Computed values

PBEsol run on α-WP2, (100) facet, 14.8-Å-thick slab finished: average nearest-neighbor distance = 2.397 angstrom, vertical distance between the film's topmost and bottommost nuclei = 13.09 angstrom, shortest interatomic distance d_min = 2.201 angstrom
LDA run on PtCu4 intermetallic in R-3m finished: C33 = 337.8 GPa, C44 = 58.85 GPa